DFT (PBEsol) gives a neutral Rh-on-Sc antisite (site 1 of 2) in Sc2Rh4ZnGa in P4/mmm (32-atom cell) an average DOS within approximately ±0.4 eV of the Fermi level of 0.425 states/eV per atom.